crystal & space group & system & method & result \\
\hline
ordered Mg$_{0.5}$Zn$_{0.5}$O & R$\bar{3}$m, No. 166 & - & LDA & mean electronic relative permittivity 4.165; long-wavelength refractive index (mean over directions) 2.041; birefringence (extraordinary less ordinary index) -0.012 \\
Ga2Al2PSb3 & Pm & +1.5% biaxial strain in the (001) plane & PBEsol & lattice constant a 7.035 Å; lattice constant b 4.274 Å; lattice constant c 7.226 Å; density 4.506 g/cm³; mean distance to the nearest neighbour 2.533 Å; shortest distance from Ga to its first shell of neighbours 2.400 Å \\